- monoclinic Pd4Fe3 (C2/m, no. 12): r2SCAN bulk modulus 175 GPa
- BaGaAlS4 (Fddd), elements: metals: r2SCAN+rVV10 minimum swap energy ΔE_swap over pairs of unlike atoms 0.00 eV
- trigonal Ti16N (P-3m1, no. 164), no spin: r2SCAN D_calc 4.61 g cm⁻³, atomization energy per atom 4.93 eV per atom, density of states at the Fermi level 0.696 per eV per atom
- As2Te2S (R-3m): LDA formation energy per atom -0.08 eV per atom